First-principles data

Mn2Ni3Ga (100) surface (space group C2/m); RPBE (remark: on (100), next to Mn and Ni); barrier to splitting gaseous CO in RPBE 1.01 eV; barrier to splitting adsorbed CO in RPBE 2.21 eV; transition-state energy for splitting CO in RPBE 1.01 eV; energy of CO's fragments side by side in RPBE -0.94 eV
Zr5Ir3Au7 (001) surface (space group Cm); RPBE (remark: on the ZrIrAu side of (001), C next to Au, Ir and Zr, O to Zr); barrier to splitting gaseous CO in RPBE 0.85 eV; barrier to splitting adsorbed CO in RPBE 2.52 eV; transition-state energy for splitting CO in RPBE 0.85 eV; energy of CO's fragments side by side in RPBE 0.54 eV
SmNiSb2 (space group P4/nmm), (101) surface; RPBE (remark: on (101), nearest to Ni and Sm); barrier to splitting gaseous CO in RPBE 0.75 eV; barrier to splitting adsorbed CO in RPBE 1.98 eV; transition-state energy for splitting CO in RPBE 0.75 eV
Ru2TiAl (space group Pmma), (001) surface; RPBE (remark: on (001), C next to Ru, O to Al and Ru); barrier to splitting gaseous CO in RPBE 0.61 eV; barrier to splitting adsorbed CO in RPBE 2.41 eV; transition-state energy for splitting CO in RPBE 0.61 eV; energy of CO's fragments side by side in RPBE -0.26 eV
Mn2Co2GeSi (101) surface (space group P21/m); RPBE (remark: on (101), C next to Co, Mn and Si, O to Co and Mn); barrier to splitting gaseous CO in RPBE 0.76 eV; barrier to splitting adsorbed CO in RPBE 2.65 eV; transition-state energy for splitting CO in RPBE 0.76 eV; energy of CO's fragments side by side in RPBE -1.15 eV